DFT results

Al1 Ga1 P2 Se4 Te4 (P1) | r²SCAN | electron effective mass: 0.62 m_e
As2 Cd1 O2 Y2 Zn1 (P-4m2) | HSE | electron effective mass: 0.99 m_e
K2I3Br (C2/m) | HSE | electron effective mass: 0.67 m_e
ZnSiO3 (Pnma) | GGA-PBEsol | electron effective mass: 0.32 m_e
Au2 Ba1 S2 Se2 Sn1 (C2) | HSE | electron effective mass: 0.37 m_e
sodium thallium iodide (Na4TlI5) (Immm) | MS-B86bl (remark: doubtful) | electron effective mass: 0.38 m_e
niobium vanadium oxide (NbVO5) (P21/m) | vdW-DF | electron effective mass: 2.01 m_e
Mg2CdZnSe4 (I-42m) | TM | electron effective mass: 0.16 m_e